{"compound": "Ti7In2Ga2B8", "space_group": "Pmn21", "method": "PBEsol", "crystallographic density Dx [g/cc]": 5.74, "formation energy with respect to competing phases [meV atom⁻¹]": 33, "D(EF) [per eV per atom]": 0.32}
{"compound": "Zn₂GaF₇", "space_group": "P1̄", "method": "r2SCAN", "calculated smallest valence-to-conduction band separation at the same k-point [eV]": 4.81}
{"compound": "Zr₃TaC₄", "space_group": "C2/m", "method": "r2SCAN", "compression modulus [GPa]": 257}
{"compound": "MgMo₂O₇", "space_group": "P2₁/c", "method": "HSE06", "calculated band gap Eg [eV]": 5.3}
{"compound": "SrLa6ThZr6N14", "space_group": "R-3", "system": "(3-1-24) surface", "method": "r2SCAN", "specific surface energy [J m⁻²]": 0.9}
{"compound": "GeSi", "space_group": "Pnma", "method": "HSE06", "calculated smallest valence-to-conduction band separation at the same k-point [eV]": 0.83, "calculated electronic band gap Eg with SOC included [eV]": 0.78, "lab value": "Si0.5Ge0.5 (alloy, amorphous): optical gap 1.45 eV (film, hydrogenated a-Si,Ge:H, about 50 at.% Ge, glow discharge, Tauc plot)"}
{"compound": "Ba₄Bi₂Se", "space_group": "I4̄2d", "method": "r2SCAN", "calculated smallest valence-to-conduction band separation at the same k-point [eV]": 1.15}
{"compound": "Dy₉Y₆H₄O₁₅F₁₁", "space_group": "Cm", "method": "r2SCAN", "formation energy per atom [eV per atom]": -3.8}
{"compound": "Ba₅Sn₂O₉", "space_group": "C2", "system": "(101̄) surface plane", "method": "r2SCAN", "remark": "perhaps lowered by a distortion", "specific surface energy [J m⁻²]": 0.7}
{"compound": "CsYAl₂Sb₂Te₂", "space_group": "P3̄m1", "system": "(0001) surface plane", "method": "band alignment in G0W0 (on r2SCAN's bands)", "G₀W₀ ionisation potential (IP) [eV]": 2.06, "G0W0 electron affinity of the most stable surface [eV]": 0.46}
{"compound": "Nb₄Al₄Si₇C₁₄", "space_group": "P3m1", "system": "dilute solid solution of copper", "method": "r2SCAN", "enthalpy of dissolution per Cu atom [eV]": 2.05, "enthalpy of solution of Cu at saturation [eV]": 2.21}
{"compound": "Sc₂Ga₄O₉", "space_group": "C2/m", "system": "(100) surface plane", "method": "the study of adsorption in HSE06+D4 (starting from r2SCAN's structures)", "remark": "at this coverage", "hydrogen adsorption energy E_ads at the HSE06-D4 level [eV]": 1.10}